Simulation summary

* hexagonal bromide of Millon's base: HSE06 calculated minimum direct band gap 2.42 eV